Within hybrid DFT (HSE06), SrNiRuO$_6$(021) surface [C2] (outermost layer 2 O, subsurface Ru, from the bulk band edges) is found to have a CBM depth below vacuum of 5.16 eV.
Within DFT (r2SCAN), trigonal chromium sesquisulfide(10$\bar{1}$0) surface (outermost layer Cr$_3$S$_4$, subsurface Cr$_2$S$_4$) is found to have a local magnetic moment of the topmost Cr atoms of 2.55 μB.
Within r2SCAN with HSE06 band edges, phosphorus-site arsenic in 2-manganese tetraphosphide (Wyckoff position 2i (0.3, 0.65, 0.42)) is found to have an emission linewidth at 300 K for hole capture by the -1 charge state of 0.36 eV.
Within DFT (r2SCAN), the (001) surface of Nb2RuPdSn2 [I-42d] (ending in half a plane of RuPd over Nb2Sn2, from the bulk band edges) is found to have a VBM depth below vacuum of 4.55 eV.
Within hybrid DFT (HSE06), sulfur-site nitrogen in BaZnSnS$_4$ [Fdd2] (Wyckoff position 16b at (0.03, 0.38, 0.63)) is found to have a transition level (2+/0) above E$_v$ of 0.73 eV, a transition level (2+/0) below E$_c$ of 2.69 eV, an acceptor level (0/−) above E$_v$ of 1.19 eV and an acceptor level (0/−) below E$_c$ of 2.22 eV.
Within DFT (r2SCAN), the (100) surface of PrCoSb2 [P4/nmm] (ending in PrCoSb2 over PrCoSb2) (remark: 4f moments left out) is found to have a local magnetic moment of the topmost Co atoms of 1.52 μB.
Within hybrid DFT (HSE06), vacancy-mediated chlorine diffusion on the tellurium sublattice in zinc-blende ZnTe (+3 charge state) (remark: The guest and the vacancy have formal charges of one sign, so they may repel, and be kept together only by the definition; The lowest form's or the saddle's largest moves, in the smaller cell and then in HSE06, add up to over 0.8 Å, so HSE06's value is less sure; this method missed its lab check) is found to have a barrier to long-range migration in 3D of 1.36 eV.
Within DFT (r2SCAN), the (11-21) surface of Ti2Ge [P-62m] (ending in TiGe over Ti and, on the other side, ending in 2 Ge over 2 Ti) is found to have an average surface energy of 1.96 J m-2 and an isotropic part of the mean tensile surface stress of 2.0 N/m.
Within hybrid DFT (HSE06), CsNaMoO$_4$·2H$_2$O(010) surface [P2$_1$2$_1$2$_1$] (outermost layer a half layer of O, subsurface H, a half layer of O and MoOH, from the bulk band edges) is found to have a VBM depth below vacuum of 7.80 eV.
U(P$_2$S$_6$)$_2$(110) surface [I4$_1$/a] (outermost layer a half layer of S, subsurface a half layer of S, S, P, P, S, S, S, U, S, S, S, P, P, S and 2 S, from the bulk band edges) was studied in hybrid DFT (HSE06), where its CBM depth below vacuum equals 4.43 eV.
A dilute Mn solute in CaAuBi [F-43m] was studied in r2SCAN+rVV10 (remark: it replaces Ca), where its volume difference relative to the pure host equals -10.4 Å³ per solute atom and its solute magnetic moment equals 4.4 μB.
A hydrogen interstitial defect in YIrF$_6$ [R$\bar{3}$] (at the allowed chemical potentials that minimize its formation energy) was studied in r2SCAN with HSE06 band edges, where its formation energy for E$_F$ in the middle of the band gap equals 1.41 eV.
Within hybrid DFT (HSE06), an arsenic monovacancy in InAl$_2$As$_3$ [Cc] (at (0.14, 0.09, 0.39), Wyckoff 4a) (remark: further charges may be stable) is found to have a transition level (3+/+) above E$_v$ of 0.05 eV, a transition level (3+/+) below E$_c$ of 1.98 eV, a transition level (+/−) above E$_v$ of 1.05 eV, a transition level (+/−) below E$_c$ of 0.99 eV, a transition level (−/3−) above E$_v$ of 1.99 eV and a transition level (−/3−) below E$_c$ of 0.04 eV.
A neutral magnesium monovacancy in MgCdTe$_2$ [I$\bar{4}$2d] (magnesium-rich environment) was studied in r2SCAN+rVV10, where its ΔE$_f$ equals 4.15 eV.
Within DFT (r2SCAN), BeCdSi$_2$As$_4$ [I$\bar{4}$] is found to have an E$_f$ of -0.21 eV/atom.
Thorium-site niobium in TlCuThSe$_3$ [Cmcm] (at the allowed chemical potentials that minimize its formation energy) was studied in r2SCAN+rVV10 with HSE06 band edges, where its formation energy for E$_F$ in the middle of the band gap equals 1.02 eV.
Within r2SCAN with HSE06 band edges, K$_3$NaTh$_2$O$_6$ [C2/c] is found to have a p-type pinning level above the valence band edge of 1.02 eV and an n-type doping limit (E$_{CBM}$ − E$_F$) of 0.88 eV.
Within r2SCAN with HSE06 band edges, a strontium antisite on the barium site in Ba$_3$Sr$_4$O$_7$ [Immm] (2a position (0, 0, 0), optimal growth conditions for forming this defect) (remark: Its formation energy is below zero at every Fermi level, so either the crystal takes up this defect in bulk, or a competing phase that would limit it isn't listed) is found to have a formation energy for E$_F$ in the middle of the band gap of -0.35 eV.
Within DFT (r2SCAN), Cu$_3$Ta$_7$O$_{19}$ [P6$_3$/m] is found to have a cohesion energy calculated with SO coupling of 6.74 eV/atom.
F on As's site in BaMgAsF [P4/nmm] was studied in r2SCAN with HSE06 band edges (remark: further charges may be stable), where its double donor level (2+/+) above E$_v$ equals 0.93 eV, its double donor level (2+/+) below E$_c$ equals 1.27 eV, its donor level (+/0) above E$_v$ equals 1.47 eV and its donor level (+/0) below E$_c$ equals 0.73 eV.
Within DFT (r2SCAN), YbPb(101) surface [P4/mmm] (outermost layer YbPb, subsurface YbPb) is found to have a surface relaxation Δz of the outer Yb atoms (relative to the slab center, outward positive) of -0.03 Å and a surface relaxation Δz of the outer Pb atoms (relative to the slab center, outward positive) of 0.10 Å.
Within r2SCAN with HSE06 band edges, a native potassium interstitial in KZr(HPO$_4$)(PO$_4$) [P2/c] (remark: further charges may be stable) is found to have a donor level (+/0) above E$_v$ of 4.80 eV and a donor level (+/0) below E$_c$ of 1.37 eV.
A hydrogen interstitial defect in ScIn(BO$_3$)$_2$ [R$\bar{3}$] (at the allowed chemical potentials that minimize its formation energy) was studied in r2SCAN with HSE06 band edges, where its formation energy for E$_F$ in the middle of the band gap equals 1.27 eV.
Within DFT (r2SCAN), CsCl-type MgRh(100) surface (outermost layer Mg, subsurface Rh and, on the other side, outermost layer Rh, subsurface Mg) is found to have an average surface energy of 1.91 J m-2 and an isotropic part of the mean tensile surface stress of 1.0 N/m.